| Formula | Space group | System | Theory | Remark | Result |
|---|---|---|---|---|---|
| elemental ruthenium | - | substitutional vanadium | r2SCAN | the same calculation in PBEsol missed its lab check | V_rel -0.4 Å^3; dE_f/dε for biaxial strain in the (001) plane, tension positive 20 meV/%; ∂E_form/∂ε for [100] uniaxial loading with free lateral relaxation, tensile strain positive 7 meV/% |
| oxygen vacancy with 2 incorporated hydrogen atoms near the interface of amorphous Al2O3 on amorphous InGaZnO4 | - | z = 1.4 Å into amorphous Al2O3, with z = 0 at interface 2 | HSE06 | one site in one model; the passivant doesn't stay bonded at the defect; includes a wider rearrangement of the stack; an unsure charge correction; this method missed its lab check | (+4/+2) charge transition level above the VBM of amorphous InGaZnO4 2.48 eV |
| O interstitial in an amorphous In-Ga mixed oxide (In:Ga = 1:5 by moles of metal) | - | charge 0, as a peroxide ion, with O bonded to Ga at 1.88 Å, In at 2.13 Å, and O bonded to Ga at 1.86 Å | r2SCAN | a learned potential made the glass | O–O bond distance 1.467 Å; highest harmonic frequency from a partial Hessian of the defect atoms only 936 cm^-1; mean atoms-in-molecules (AIM) charge of that oxygen -0.70 e |
| clean (110) surface of tungsten | - | reaction Hf(NMe2)4 → Hf(NMe2)3* + NMe2* (Hf(NMe2)4 = tetrakis(dimethylamido)hafnium) at a full inhibitor layer of thiophene (bound by thiophene → C4H4S*; 2.7 per nm²), A = 1.48 nm² per cell | optB88-vdW//r2SCAN+rVV10 | not checked against measurements; other bonds change too | E(adsorbed products) − E(separated reactants) -0.96 eV |
| substitutional Sb on one Si site 2.5 Å below the Si-terminated (112) surface of tetragonal WSi2 | - | - | rev-vdW-DF2 | metastable, as a structure with a displaced host atom lies lower | height of Sb relative to the top atomic plane of the clean surface -2.41 Å; Sb displacement from the ideal lattice site 0.12 Å; shortest d(Sb–W) 2.66 Å; shortest d(Sb–Si) 2.70 Å; Sb Bader charge 0.04 e; Δr_max (host atoms) 0.52 Å |
| Pca2_1 ZrO2:(Gd,Ge) with 12.5% Gd and 6.25% Ge on the cation sublattice and 3.12% charge-compensating V_O on the O sublattice | - | stress-free, Zr26Gd4Ge2O62 SQS supercell, one configuration | r2SCAN+rVV10 | the polar phase is strongly distorted | ECN(Gd) 6.9; average length of bonds to Gd 2.322 Å; ECN(Zr) 6.4; average length of bonds to Zr 2.137 Å; ECN(Ge) 4.4; average length of bonds to Ge 1.825 Å |
| MoO(O2)2(OH)⁻ (aq) | - | roughly pentagonal pyramidal, singlet, ligand bound by 4 O; ligand, in any protonation state: peroxide | B3LYP-D4/C-PCM with no outer waters | - | bond distance d(O–H) for the H with the most positive atomic charge 0.971 Å; ZPVE 73.3 kJ/mol; CN(Mo) 6 |
| hydroxylated (0001) surface of hexagonal La2O3 with 10.0 OH groups per square nanometer | - | band of the bend of OH bonded to two La (mixed with the bend of OH bonded to three La; the lower in wavenumber of 2 such; one mode per cell), in-plane cell area of 1.2 nm² | PBEsol | not checked against measurements; one of several forms of this termination | IIR per cell (E ⊥ surface) 13 km/mol |
| alpha-quartz silicon(IV) oxide | P3_221 | point defect Cu_Si, charge 0, spin 3/2, about C2 symmetry, nucleus: O with 1 Si at 1.63 Å and 1 Cu at 1.78 Å, 1.78 Å from the atom with the most spin, mean of 2 alike | DD-PBE0 on HSE06 geometries | - | a_iso(¹⁷O) -22.7 MHz; uniaxial hyperfine constant b of the oxygen-17 nucleus (A∥ = a + 2b) -17.3 MHz; ¹⁷O CQ -7.30 MHz; net spin within the atom's Voronoi cell 0.406 electrons |
| amorphous indium gallium zinc oxide with an atomic ratio of In:Ga:Zn = 5:1:6 | - | O atom (bonded to 4 In; 2.68 Å from the defect) at an O vacancy (charge 0; the missing O was bonded to 3 In and 1 Zn; nearest metals In at 1.5 Å, Zn at 1.8 Å, In at 2.3 Å, In at 2.9 Å and Zn at 3.3 Å) | LAK on r2SCAN geometries | such values missed their lab check; a learned potential made the glass | nuclear quadrupole coupling constant C_Q of ¹⁷O 2.24 MHz |
| extra molybdenum atom in amorphous SiOₓ where x = 1.5 | - | q = 0, average of the lowest-energy sites of the cells | PBEsol on r2SCAN geometries | not checked against measurements; the glass is a bond-switching model | solution energy with bulk molybdenum as the reference state 2.75 eV; solution energy referenced to the isolated Mo atom -4.37 eV |
| Y substituted at the W position in non-crystalline W2N | - | mean of the per-site values | PBEsol on r2SCAN geometries | not checked against measurements; a learned potential made the glass; some hops differ from the host atom's; sites were chosen for an easy hop of the host's atom | binding energy to a neighboring W vacancy (positive = attractive) 1.22 eV |
| Ir_5 cluster on the clean α-MoO3(010) surface | - | lowest-energy structure found, unreacted with the surface | PBEsol | the same calculation in r2SCAN+rVV10 missed its lab check; an atom lies within the surface; rests on an intact structure that is metastable against reacting with the surface | energy to remove one atom from the cluster as an isolated adatom 1.41 eV |
| gas-phase reaction TaH5 + H2S → TaH4(SH) + H2 | - | - | r2SCAN-D4//PBE0-D3(BJ) | not checked against measurements; the reactants first form a complex; the barrier from the reactants' complex may be much higher | one-step activation enthalpy at 298 K relative to the separated reactants -35.3 kJ/mol |
| reaction Ir(MeCp)(chd)* + H* → Ir(chd)* + MeCpH* on Ir(211) | - | MeCpH: 1-methylcyclopentadiene, chd: 1,3-cyclohexadiene | r2SCAN+rVV10//rev-vdW-DF2 | the same calculation in rev-vdW-DF2 missed its lab check; the saddle is only one stage's, and another may be higher; DFT didn't follow the whole path | ETS − EIS, with the reactants adsorbed separately as the initial state 2.27 eV |
| gaseous MoO2I2 | - | name: diiododioxomolybdenum | ωB97M-V//ωB97X-D3(BJ) | - | I 5p character of the vertically ionized orbital 96 %; root-mean-square radius of the orbital emptied on vertical ionisation 2.5 Å |
| hexagonal tantalum disilicide | P6_222 | point defect Co_i | r2SCAN | not checked against measurements | impurity formation energy of Co with μ_Co = E_bulk(Co) 1.30 eV |
| S substituting for Si at the Σ11 (113)[1-10] symmetric tilt grain boundary in fluorite CoSi2 | - | substituting on the most compressed Si site, one solute atom per 0.94 nm² | r2SCAN | not checked against measurements | bulk-to-segregation-site energy difference for the solute, substitutional in bulk CoSi2 as reference (negative = exothermic segregation) 0.05 eV |
| α-aluminum(III) oxide | R-3c | point defect P_Al, charge -3, spin 1/2, about C1 symmetry, nucleus: Al with 3 O at 1.79 Å, 2.31 Å from the atom with the most spin | HSE06 | this charge is never the stable one | e²qQ/h of ²⁷Al 5.41 MHz; EFG asymmetry parameter η 0.35; net spin within the atom's Voronoi cell -0.003 electrons; s-orbital spin population in the atom's PAW sphere -0.003 electrons; p-orbital spin population in the atom's PAW sphere -0.003 electrons |
| a-InZnO (In:Zn = 1:3) | - | O atom (bonded to 1 In and 3 Zn at 1.91 to 2.24 Å), quenched, defect-free, sample ID 4 | LAK on r2SCAN geometries | such values missed their lab check; a learned potential made the glass; the sign means little, as η is near 1 | nuclear quadrupole coupling constant C_Q of ¹⁷O -2.04 MHz |
| Cl-covered Si(001)-2×1 | - | reaction SiH3(g) + Cl* → SiH3Cl(g) (abstraction by a radical) at a surface Si atom, 2.36 nm² cell | transition-state theory on HSE06-D3(BJ)//r2SCAN+rVV10 with a CCSD(T) cluster correction | r2SCAN+rVV10 missed its lab check on barriers; a barrierless path may exist | log10 of the number of barrier crossings per second per free site from the gas at 1 Torr, 400 °C 2.0; log10 of the number of barrier crossings per second per free site from the gas at 1 Torr, 600 °C 2.5; log10 of the number of barrier crossings per second per free site from the gas at 1 Torr, 800 °C 2.8; log10 of the number of barrier crossings per second per free site from the gas at 1 Torr, 1000 °C 3.1 |
| hydroxylated m-HfO2(001) (7.6 bridging OH nm⁻²) | - | reaction O-H* + HfCl4 → O-HfCl3* + HCl (first ligand exchange), A = 1.06 nm² per surface cell | r2SCAN+rVV10 | the saddle covers only a later part of the step | d(H–Cl) at the TS (bond formed) 1.45 Å; d(Hf–O) at the TS (bond formed) 2.04 Å; R(O-H) in the transition-state geometry, bond broken 1.41 Å; R(Hf-Cl) in the transition-state geometry, bond broken 3.37 Å; lower bound on ν_imag at the transition state 553 cm^-1 |
| amorphous indium gallium zinc oxide with an atomic ratio of In:Ga:Zn = 4:1:1 | - | O atom (of a hydroxyl; neighbours In at 2.22 Å (which has 6 O), In at 2.28 Å (5 O), In at 2.30 Å (5 O); H at 1.007 Å; 1.01 Å from the defect) at interstitial H (charge +1; as a hydroxyl; nearest metals In at 2.7 Å, Ga at 2.7 Å, In at 2.7 Å, In at 2.8 Å and In at 2.9 Å) | HSE06 on r2SCAN geometries | such values missed their lab check; a learned potential made the glass | nuclear quadrupole coupling constant C_Q of ¹⁷O -4.07 MHz; EFG asymmetry parameter η 0.74 |
| ZrTi2Ni9 | R-3m | r2SCAN structure | r2SCAN + Boltzmann transport with a constant mean free path | not checked against measurements | orbital MR (B ⊥ I, Bλ = 100 T nm, three-axis average) 1.1 %; orbital MR (B ⊥ I, Bλ = 1000 T nm, three-axis average) 42 %; orbital Δρ/ρ (B ∥ I, three-axis average, Bℓ = 100 T nm) 0.42 %; orbital Δρ/ρ (B ∥ I, three-axis average, Bℓ = 1000 T nm) 11 % |
| amorphous In2O3 | - | In atom (bonded to 5 O; to 6 O without the defect; 1.93 Å from the defect) at an O vacancy (charge +2; the missing O was bonded to 4 In; nearest metals In at 1.9 Å, In at 2.3 Å, In at 2.6 Å, In at 2.8 Å and In at 3.0 Å) | r2SCAN | such values missed their lab check, which had only other elements; a learned potential made the glass | ¹¹⁵In C_Q 302 MHz; EFG asymmetry parameter η 0.50 |
| 1,3-dimethylimidazol-2-ylidene adsorbed on hydroxylated monoclinic ZrO2(-111), with 4.5 bridging OH per nm² | - | molecularly adsorbed at 0.75 per nm² | r2SCAN+rVV10 | a bond of the surface opens | net atoms-in-molecules (Bader) charge on the adsorbate 0.12 e; E_vac(after adsorption) − E_vac(before adsorption) -0.86 eV |
| CsCl-type MgRh | - | Fuchs–Sondheimer p = 0, no grain-boundary scattering, averaged over orientations | r2SCAN + SOC + a Boltzmann size-effect model | not checked against measurements; its bulk resistivity comes from a calculation that missed its lab check | ρ(295 K) of a square wire, w = h = 5 nm 19.6 micro-ohm cm; ρ(295 K) of a square wire, w = h = 10 nm 12.0 micro-ohm cm; ρ(295 K) of a square wire, w = h = 20 nm 8.10 micro-ohm cm; ρ(295 K) of a square wire, w = h = 50 nm 5.77 micro-ohm cm |
| amorphous indium gallium zinc oxide with an atomic ratio of In:Ga:Zn = 1:2:1 | - | Ga atom (bonded to 4 O; 2.77 Å from the defect) at an O vacancy (charge +2; the missing O was bonded to 2 In and 1 Ga; nearest metals In at 2.4 Å, Ga at 2.6 Å, Ga at 2.8 Å, In at 3.0 Å and Ga at 3.2 Å) | LAK on r2SCAN geometries | such values missed their lab check; a learned potential made the glass | gallium-71 quadrupolar coupling C_Q 19.4 MHz |
| amorphous Si3N4 with 4.3 NH2 and 4.3 NH per nm² | - | reaction [CH3O3S]* + Hf(NMe2)4 → NMe2* + [CH3O3S]Hf(NMe2)3 (Hf(NMe2)4 = tetrakis(dimethylamido)hafnium) at a full inhibitor layer of methanesulfonic acid (bound by MeSO3H + NH2* → CH3SO3* + NH3; 3.4 per nm²), less one molecule per cell,, 1.16 nm² cell, gas at 10 Pa | transition-state theory on optB88-vdW//r2SCAN+rVV10 | not checked against measurements; an unconfirmed saddle; its edge-sharing tetrahedra may be unusually reactive; one patch of a glass that a learned potential made; the separated products may be too high; the slab has a lower form; with estimated vibrations | log10 of the site-normalised net rate (s⁻¹) at 150 °C, parallel reactions not considered -16.5; log10 of the site-normalised net rate (s⁻¹) at 250 °C, parallel reactions not considered -14.8; log10 of the site-normalised net rate (s⁻¹) at 350 °C, parallel reactions not considered -13.6 |
| the gas-phase dissociative ionization e⁻ + Rh(NH2)3 → Rh(NH2)2 + NH2⁺ + 2 e⁻ | - | - | r2SCAN-D4//ωB97X-D3(BJ) | not checked against measurements | 0 K thermochemical limit for the reaction 14.13 eV |
| the reaction C2H2* → CHC* + H* on Al-terminated θ-CuAl2(001) precovered with 13.7 O per nm² | - | 1.46 nm² cell | r2SCAN+rVV10//rev-vdW-DF2 | the same calculation in rev-vdW-DF2 missed its lab check on clean surfaces' barriers; the surface itself rearranges; the layer rearranges into a lower form than its reference; an adsorbed state may be short-lived; the layer has a lower arrangement that the search missed; counts from the reactant's rearranged layer; may include a further rebuilding of the surface | barrier height from the adsorbed reactant to the transition state 2.05 eV |
| gaseous GaCl3(OH2) | - | name: aquatrichlorogallium | r2SCAN-D4//ωB97X-D3(BJ) | not checked against measurements | vertical ionization energy 10.54 eV; adiabatic IE 10.22 eV; vertical electron affinity (VEA) 0.32 eV; adiabatic electron affinity (optimised anion fragmented but still loosely held together) 1.60 eV; VDE (anion optimizes to a loose complex of fragments) 3.67 eV |